At the PBEsol+D3(BJ) level, Al2BP2As [I-4m2] (+2% uniaxial strain along [100]) shows a calculated smallest valence-to-conduction band gap at the same k-point of 0.533 eV.
At the r²SCAN level, YCuSnSeS2 [Cc] shows a mean atomic volume of 23 A^3/atom.
At the PET-MAD-S 1.6 (machine-learned potential) level, Ag2InGaF6 (silver indium gallium fluoride) [C2/m] shows an E_form of -2.1 eV/atom.
At the GGA-PBEsol level, K3ZnF6 (potassium zinc fluoride) [P-1] (+1.5% biaxial strain in the (001) plane) (remark: without LO-TO splitting) shows a highest optical phonon frequency at Γ of 437 cm-1.
According to PBEsol on HSE06 bands with spin–orbit coupling, BeZnSn2N4 (beryllium zinc tin nitride) [I-4] has a one-third of the trace of the electron mobility tensor at room temperature of 1406 cm²/(V s), a basal-plane component of the electron mobility tensor at room temperature of 1469 cm²/(V s), an electron mobility along the c axis at room temperature of 1279 cm²/(V s), a hole mobility at room temperature averaged over x, y and z of 96.88 cm²/(V s), a basal-plane hole mobility at room temperature of 101.5 cm²/(V s) and a mobility of holes in the c direction at room temperature of 87.65 cm²/(V s).
At the r²SCAN level, ordered Sn0.5Ge0.5 [P-6m2] (-3% uniaxial strain along [0001], other dimensions held) shows a mean NN distance of 2.537 angstrom, a shortest center-to-vertex distance in the Sn coordination polyhedron of 2.631 angstrom and a distance from Sn to its farthest first-shell neighbor of 2.788 angstrom.
According to r²SCAN, Fr2Ag2TiTe4 (francium silver titanium telluride) [C222] has an E_form of -0.9 eV/atom.
At the vdW-DF2 level, intermetallic PtAg3 [Pm-3m] shows a lowest zone-center optical phonon frequency (negative if imaginary) of 95.51 cm-1.